Computed values

When AlNi₄Y₂Si₃ (space group P4̄m2) ((001) plane strained biaxially by +1.6%) is calculated with SCAN, the calculated band gap is 0.00 eV.
When AlCo₈Nb₂Ta (space group R3m) (+1% strain applied along the [0001] axis) is calculated with LDA, the density of states within about 0.4 eV of the Fermi level is 1.336 states/eV per atom and the largest spin moment on one atom is 0.000 μB.
When LiSiNO (space group Pmmn) is calculated with RPA@r2SCAN (remark: doubtful: it includes the strain energy of another functional's geometry), the formation energy is -1.80 eV per atom.
When Cu₅Ti₃ (space group P4/mmm) is calculated with EAM (force field) (remark: doubtful: it relaxed to a cell whose proportions differ from the given one's by over 8%), the bulk modulus is 113 GPa.
When Al₃Fe₄Ge (space group P4/mmm) is calculated with TM, the net magnetic moment is 0.21 μB per atom.
We ran GLLB-SC on wurtz-stannite GaCd₂AgS₄ (-3.6% strain applied along the [001] axis) and found that its mean electron effective mass is 0.18 electron masses.
When USb₂ (space group P4/nmm) is calculated with WC, the net magnetic moment is 0.00 μB per atom.
When PbHf₄C₂As (space group P6̄m2) is calculated with rMS-RPBEl (remark: doubtful: it includes the strain energy of another functional's geometry), the formation energy is -0.87 eV per atom.
We ran r²SCAN on Zr₂Hf₃C₄N (space group R3m) and found that its volume is 12.6 Å³ per atom.
When AgAu6In2 (space group C2/m) is calculated with SevenNet-l3i5 (machine-learned potential) (remark: without LO-TO splitting), the highest zone-center phonon frequency is 124 cm⁻¹.
We ran MS-B86bl on Al4W5 (space group P-3m1) and found that its volume is 15.3 Å³ per atom.
When SmBaGe₂ (space group Cmcm) is calculated with GGA-PBEsol, the net magnetic moment is 1.51 μB per atom.
When GaIn₃As₂Sb₂ (space group Pmm2) (+0.5% strain applied along the [010] axis) is calculated with r²SCAN, the calculated band gap is 0.00 eV.
We ran rev-vdW-DF2 on 3R-NbS2 (space group R3m) (+2% uniaxial strain along [11-20]) (remark: doubtful: the average over energy may be far from the value at the Fermi level itself, and can even change the other way) and found that its density of states within about 0.2 eV of the Fermi level is 0.944 states/eV per atom.
When BSe (space group R3̄m) (under 3 GPa) is calculated with r2SCAN+D4, the hole mass (harmonic mean over directions) is 0.458 m_e.
We ran GGA-PBEsol on Ti₅Se₄ (space group I4/m) and found that its elastic constant C33 is 171.2 GPa, its elastic constant C44 is 68.77 GPa, its Poisson's ratio (Hill average) is 0.265, its longitudinal speed of sound in a polycrystal is 5.288 km/s, its transverse speed of sound in a polycrystal is 2.989 km/s and its elastic Debye temperature is 381.1 K.
We ran r²SCAN on Pb₃F₄Br₂ (space group P3̄m1) and found that its elastic constant C33 is 24.82 GPa and its elastic constant C44 is 6.22 GPa.
When H8N2ClF (space group F-43m) (at 5 GPa) is calculated with HSE, the volume is 7.1 Å³ per atom.
Experimentally, unstrained BaTiO3 (Pm-3m) has a band gap of 3.41 eV (thermal gap from high-temperature equilibrium conductivity (above 600 C), conductivity minimum vs PO2). We ran HSE on cubic BaTiO3 (space group Pm-3m) (-2.4% biaxial strain in the (001) plane) and found that its calculated band gap is 3.17 eV.
When Co₂₁Mn₂B₆ (space group Fm3̄m) ((001) plane strained biaxially by -0.75%) is calculated with r²SCAN (remark: doubtful), the volume is 9.7 Å³ per atom.
We ran r²SCAN on CoNiAl2 (space group Pmma) (+2% biaxial strain in the (010) plane) and found that its density of states within about 0.2 eV of the Fermi level is 0.496 states/eV per atom, its energy relative to the unstrained cell is 7.394 meV/atom and its mean in-plane stress, positive in tension is 5.666 GPa.
When CsH₃Cu₂S₂O₁₀ (space group C2/m) is calculated with SevenNet-0 (machine-learned potential), the shear modulus (Hill average) is 12.39 GPa, the Young's modulus (Hill average) is 30.84 GPa, the Poisson's ratio (Hill average) is 0.245, the longitudinal speed of sound in a polycrystal is 3.333 km/s, the transverse speed of sound in a polycrystal is 1.937 km/s and the elastic Debye temperature is 268.0 K.
When WRh2Co (space group Ama2) is calculated with r²SCAN, the density of states within about 0.2 eV of the Fermi level is 0.517 states/eV per atom, the spin polarisation near the Fermi level is -12.60 % and the largest spin moment on one atom is 1.400 μB.
When Zr₃NbSe₅Te₃ (space group P3m1) is calculated with PBEsol+DMFT, the largest lasting moment of a d shell in the paramagnet is 0.362 μB, the largest instantaneous moment of a d shell is 1.747 μB and the mass enhancement of the quasiparticles is 1.195.